zinc-blende CdSe (F-43m); PET-MAD-S 1.6+D3(BJ) (machine-learned potential); mean lattice thermal conductivity at 300 K: 8.696 W/(m K); mean lattice thermal conductivity at 300 K with a single isotope of each element: 9.002 W/(m K); vs measured: CdSe (wurtzite, P63mc): thermal conductivity = 6.2 W/(m K) (single crystal)
half-Heusler HfNiSn (F-43m), external pressure of 4 GPa; PET-OMAD-S (machine-learned potential); mean lattice thermal conductivity at 300 K: 16.96 W/(m K); mean lattice thermal conductivity at 300 K with a single isotope of each element: 17.36 W/(m K); vs measured: HfNiSn (half-Heusler, F-43m) at ambient pressure: thermal conductivity = 6.7 W/(m K) (298 K)
delafossite CuO2Sc (R-3m); DFT-PBEsol (remark: doubtful); mean lattice thermal conductivity at 300 K: 14.33 W/(m K); lattice thermal conductivity along the c axis at 300 K: 15.29 W/(m K); mean lattice thermal conductivity at 300 K with a single isotope of each element: 14.50 W/(m K)
half-Heusler LiZnAs (F-43m), at 16 GPa; PET-MAD-S 1.6+D3(BJ) (machine-learned potential); mean lattice thermal conductivity at 300 K: 25.20 W/(m K); mean lattice thermal conductivity at 300 K with a single isotope of each element: 26.18 W/(m K)